Simulation summary

gas-phase dissociative electron attachment e⁻ + BH3(SMe2) → BH2(SMe2)⁻ (as loosely held pieces) + H by CCSD(T)//ωB97X-D3(BJ) (remark: not checked against measurements) -> thermochemical threshold energy at 0 K 2.42 eV
gas-phase electron-impact dissociative ionization e + Cu(CO)₂ → Cu(CO)⁺ + CO + 2e by r2SCAN-D4//ωB97X-D3(BJ) (remark: not checked against measurements) -> thermochemical threshold energy at 0 K 8.67 eV
gas-phase dissociative electron attachment e⁻ + nBuNH2 → nBu + NH2⁻, parent molecule: butylamine by PBE0-D3(BJ)//ωB97X-D3(BJ) (remark: not checked against measurements) -> thermochemical threshold energy at 0 K 2.96 eV
dissociative electron attachment to gas-phase PtBr(CO) yielding Br⁻ and Pt(CO) by ωB97M-V//ωB97X-D3(BJ) (remark: not checked against measurements; includes a large, rough spin-orbit shift) -> thermochemical threshold energy at 0 K -0.49 eV
the gas-phase ion-pair formation e⁻ + PHCl → PH⁺ + Cl⁻ + e⁻ by ωB97M-V//ωB97X-D3(BJ) (remark: not checked against measurements) -> thermochemical threshold energy at 0 K 9.79 eV
gas-phase dissociative ionization e⁻ + HfH(NMe2) → Hf(NMe2) + H⁺ + 2 e⁻ by B2GP-PLYP-D3(BJ)//ωB97X-D3(BJ) (remark: not checked against measurements; the spin-orbit correction may lower a closed shell slightly too much) -> thermochemical threshold energy at 0 K 16.42 eV
the gas-phase dissociative ionization e⁻ + SiMeI3 → SiMeI2 + I⁺ + 2 e⁻ by CCSD(T)//ωB97X-D3(BJ) (remark: not checked against measurements) -> thermochemical threshold energy at 0 K 13.25 eV
the gas-phase dissociative ionization e⁻ + GeHF3 → GeF3⁺ + H + 2 e⁻ by r2SCAN-D4//ωB97X-D3(BJ) (remark: not checked against measurements) -> thermochemical threshold energy at 0 K 13.66 eV
the gas-phase dissociative electron attachment e⁻ + c-C4HF7 → C4HF6⁻ (SMILES F[C]1C(F)C(F)(F)C1(F)F) + F, parent molecule: heptafluorocyclobutane by ωB97M-V//ωB97X-D3(BJ) (remark: not checked against measurements) -> thermochemical threshold energy at 0 K 2.24 eV
the gas-phase dissociative electron attachment e⁻ + IrF2Cl → IrFCl + F⁻ by CCSD(T)//ωB97X-D3(BJ) (remark: not checked against measurements) -> thermochemical threshold energy at 0 K -0.09 eV
gas-phase electron-impact dissociative ionization e + ZrF₂(OH)₂ → ZrF₂(OH)⁺ + OH + 2e by B2GP-PLYP-D3(BJ)//ωB97X-D3(BJ) (remark: not checked against measurements) -> thermochemical threshold energy at 0 K 12.86 eV
gas-phase dissociative electron attachment e⁻ + c-C5HF7 → C5F7⁻ (SMILES FC1=[C]C(F)(F)C(F)(F)C1(F)F) + H, parent molecule: 1,3,3,4,4,5,5-heptafluorocyclopentene by r2SCAN-D4//ωB97X-D3(BJ) (remark: not checked against measurements) -> thermochemical threshold energy at 0 K 1.62 eV
reaction TiCl₃Br(g) + e⁻ → TiCl₃⁺(g) + Br(g) + 2e⁻ by B2GP-PLYP-D3(BJ)//ωB97X-D3(BJ) (remark: not checked against measurements) -> thermochemical threshold energy at 0 K 12.17 eV
gas-phase DEA reaction VOCl + e⁻ → VCl⁻ + O by CCSD(T)//ωB97X-D3(BJ) (remark: not checked against measurements; some of this molecule's thresholds have a large triples correction) -> thermochemical threshold energy at 0 K 5.51 eV
gas-phase dissociative ionization e⁻ + SbEtCl2 → SbEtCl⁺ + Cl + 2 e⁻ by ωB97M-V//ωB97X-D3(BJ) (remark: not checked against measurements) -> thermochemical threshold energy at 0 K 11.27 eV
gas-phase ion-pair formation e⁻ + SeMe(SiH3) → SeMe⁻ + SiH3⁺ + e⁻ by r2SCAN-D4//ωB97X-D3(BJ) (remark: not checked against measurements) -> thermochemical threshold energy at 0 K 9.67 eV